Computed values

| crystal | case | functional | remark | result |
|---|---|---|---|---|
| fluorinated β-Ga2O3(010) with 11.6 F/nm² | ligand transfer F* + Hacac → acac* + HF, which hands acac to a top Ga atom (originally bonded to 3 F and 2 O), 1.37 nm² cell | r²SCAN+rVV10 | the saddle may be that of another motion; the surface is metastable, as it has a lower form | O-Ga separation at the saddle point (bond formed in the reaction) 1.90 Å; H-F separation at the saddle point (bond formed in the reaction) 0.93 Å; H-O separation at the saddle point (bond broken in the reaction) 2.61 Å; lower bound on the barrier's imaginary frequency along the reaction coordinate at the transition state 280 cm-1 |
| bare GaN(11-20) surface | reaction H2O(g) → OH* + H* (dissociative adsorption; OH goes to the Ga atom and H to the N atom) at two bonded surface atoms (bare Ga and bare N), 1.14 nm² cell | r²SCAN+rVV10 | - | d(O–Ga) at the TS (bond formed) 1.95 Å; d(H–N) at the TS (bond formed) 1.33 Å; TS bond length of the O–H bond that is cleaved 1.24 Å; lower bound on the size of the imaginary frequency along the reaction coordinate at the TS 1304 cm-1 |